Simulation summary

We ran DFT (r2SCAN) on the calcium palladium tin germanide Ca₃PdSn₃Ge₂ in P6̄2m, no. 189 and found that its ρ × λ (worst axis) is 26.4 ×10⁻¹⁶ Ω m².
When the zirconium cobalt sulfide Zr₆CoS₂ in Pnnm, no. 58 is calculated with DFT (r2SCAN), the formation energy per atom is -0.91 eV per atom.